Simulation summary

At the optB88-vdW//r2SCAN+rVV10 level, the reaction OH* + AcOH → OAc* + H2O (AcOH = acetic acid) on wz-CoO(0001) with 5.7 bridging OH nm⁻², as a model of the native oxide on cobalt (surface cell area 1.40 nm²) (remark: not checked against measurements; this method nearly closes the oxide's gap) shows a final-state energy with products adsorbed, relative to reactants at infinite separation of -1.18 eV, an overall reaction energy, separated reactants to separated products of -0.93 eV and an energy of desorption of the volatile product of 0.25 eV.

At the RPBE//rev-vdW-DF2 level, the elementary step SiH2F2* + * → SiH2F* + F* on Mo(111) (remark: not checked against measurements) shows an energy of reaction with all species adsorbed separately of -1.14 eV.

At the RPBE//rev-vdW-DF2 level, the reaction Ru(EtCp)* + H* → Ru* + EtCpH* on Ru(10-11) (EtCpH: 1-ethylcyclopentadiene) (remark: this method puts whole depositions too far uphill) shows an energy of reaction with all species adsorbed separately of 1.21 eV.

According to HSE06-D3(BJ)//r2SCAN+rVV10, the reaction MoO2Cl2 → MoO2Cl* + Cl* at a full inhibitor layer of 3-hexyne (bound by hexyne + H* → C6H11*; 2.5 per nm²) on amorphous HfO2 with 6.7 OH per nm² (1.19 nm² cell) (remark: not checked against measurements; one patch of a glass that a learned potential made) has a final-state energy with products adsorbed, relative to reactants at infinite separation of -0.79 eV.

According to rev-vdW-DF2//r2SCAN+rVV10, the reaction Si-H* + Hf(MeCp)2Me(OMe) → Si-OMe* + HfH(MeCp)2Me (Hf(MeCp)2Me(OMe) = methoxo(methyl)bis(methylcyclopentadienyl)hafnium) on Si(100)-2×1:H, with a single H on every dimer atom (surface cell area 1.18 nm²) (remark: not checked against measurements) has an overall reaction energy, separated reactants to separated products of 0.67 eV.

According to HSE06-D3(BJ)//r2SCAN+rVV10, the reaction CoCp(CO)2 → Co(CO)2* + C5H5* (CoCp(CO)2 = dicarbonyl(cyclopentadienyl)cobalt) on a-Al2O3 with a surface OH coverage of 7.2 per nm² (surface cell area 1.11 nm²) (remark: not checked against measurements; one patch of a glass that a learned potential made; other bonds change too; the product is barely a minimum; the slab has a lower form) has a final-state energy with products adsorbed, relative to reactants at infinite separation of 1.13 eV.

At the r2SCAN+rVV10 level, the reaction MoF6 → MoF6* (between the inhibitors) at a full inhibitor layer of bis(dimethylamino)dimethylsilane (bound by SiMe2(NMe2)2 → SiC4H12N* + C2H6N*; 1.1 per nm²), less one molecule per cell, on bare TiN(100) surface (surface cell area 1.78 nm²) (remark: not checked against measurements) shows a final-state energy with products adsorbed, relative to reactants at infinite separation of -5.36 eV.

According to RPBE//rev-vdW-DF2, dissociation of adsorbed CH2NH into CHNH* and H* on Si-terminated CoSi2(111) (remark: not checked against measurements) has an energy of reaction with all species adsorbed separately of 0.15 eV.

At the r2SCAN+rVV10//rev-vdW-DF2 level, the decomposition of adsorbed CH3N to adsorbed CH3 and adsorbed N on the silicon-terminated (10-11) face of hexagonal MoSi2 (remark: not checked against measurements) shows an energy of reaction with all species adsorbed separately of 0.09 eV.

According to r2SCAN+rVV10//rev-vdW-DF2, the surface reaction AlH3_ads → AlH2_ads + H_ads on CoAl(110), Al/Co termination (remark: this method puts whole depositions too far uphill; the slab's lower magnetic state isn't used) has an energy of reaction with all species adsorbed separately of -0.15 eV.

At the HSE06-D3(BJ)//r2SCAN+rVV10 level, the reaction O-[C3H9Si]* + MoCl5 → O-MoCl4* + [C3H9Si]Cl at a full inhibitor layer of (dimethylamino)trimethylsilane (bound by SiMe3(NMe2) + H* → SiC3H9* + C2H7N; 2.0 per nm²), less one molecule per cell, on OH- and NH-terminated β-Si3N4(0001) (6.0 OH/nm², 6.0 NH/nm²) (surface cell area 1.50 nm²) (remark: not checked against measurements; the slab has a lower form) shows a final-state energy with products adsorbed, relative to reactants at infinite separation of -0.51 eV and an overall reaction energy, separated reactants to separated products of 0.03 eV.

At the RPBE//rev-vdW-DF2 level, the reaction CHC* → CH* + C* on Al/Sc-terminated Al3Sc(111) precovered with 13.8 N per nm² (supercell area of 1.16 nm²) (remark: not checked against measurements; the surface itself rearranges; the layer rearranges into a lower form than its reference; the layer rearranges into a higher form than its reference, and a lower one may exist; an adsorbed state may be short-lived; an adsorbed atom has sunk below the surface; the layer has a lower arrangement that the search missed; the layer is metastable) shows an energy of reaction with all species adsorbed separately of 0.56 eV.